Within PBEsol on r²SCAN+rVV10 geometries, a ferroelectric Pca2_1 Hf0.5Zr0.5O2(001) film sandwiched between Ti-terminated TiN(111) electrodes under short-circuit conditions (8 cation planes thick, ordered alloy, rock-salt TiN strained to fit the film, abrupt single-domain model, polarization counted from cubic fluorite, with 1/2 O removed and 1/2 N added for each outermost cation at its top interface, polarized toward the top interface) (remark: not checked against measurements; the film became distorted at an interface; the reference film became distorted at an interface; includes any change in the interface's reconstruction) is found to have an energy change from the stoichiometric interface (relative to O2 and N2 at 0 K, uncorrected) of 1.73 eV per O replaced.
Within LDA on r²SCAN+rVV10 geometries, a shorted capacitor of polar (Pca21) ZrO2 (001) between Ti-ended TiN(111) electrodes (8 cation planes thick, rock-salt TiN strained to fit the film, abrupt single-domain model, polarization counted from cubic fluorite, with 1/2 O removed and 1/2 F added for each outermost cation at its top interface, polarized away from the top interface) (remark: not checked against measurements; includes any change in the interface's reconstruction) is found to have an energy change from the stoichiometric interface (relative to O2 and F2 at 0 K, uncorrected) of 0.98 eV per O replaced.
a shorted capacitor of polar (Pca21) Hf0.5Zr0.5O2 (111) between Pt(111) electrodes (6 cation planes thick, ordered alloy, fcc Pt strained to fit the film, abrupt single-domain model, polarization counted from cubic fluorite, with 1/2 O removed and 1/2 N added for each outermost cation at its top interface, polarized toward the top interface) was studied in r²SCAN+rVV10 (remark: not checked against measurements; an electrode reconstructed; an energy is sensitive to the k-mesh; an electrode reconstructed in the reference capacitor; includes any change in the interface's reconstruction), where its energy change from the stoichiometric interface (relative to O2 and N2 at 0 K, uncorrected) equals 3.43 eV per O replaced.
Within PBEsol with a finer k-mesh on r²SCAN+rVV10 geometries, a ferroelectric Pca2_1 Hf0.5Zr0.5O2(001) film sandwiched between O-terminated IrO2(100) electrodes under short-circuit conditions (8 cation planes thick, ordered alloy, rutile IrO2 strained to fit the film, abrupt single-domain model, polarization counted from cubic fluorite, with 1/2 O removed and 1/2 F added for each outermost cation at its top interface, polarized away from the top interface) (remark: not checked against measurements; the reference film became distorted at an interface; includes any change in the interface's reconstruction) is found to have an energy change from the stoichiometric interface (relative to O2 and F2 at 0 K, uncorrected) of -1.12 eV per O replaced.